Task: estimate the PBEsol on HSE06 geometries result for ruthenium at an interstitial site in α-gallium(III) nitride (charge +1, spin 1/2, about Cs symmetry, nucleus: Ru with 6 N at 2.21 to 2.50 Å and 6 Ga at 2.28 to 2.69 Å, part of the defect and with the most spin) (remark: transition-metal guests' couplings missed their lab check; this charge is never the stable one; the orbital term is left out, and may be large).
Answer: A_iso(¹⁰¹Ru) 6.75 MHz and axial HFC constant b for Ru-101 (A_parallel = a + 2b) -27.8 MHz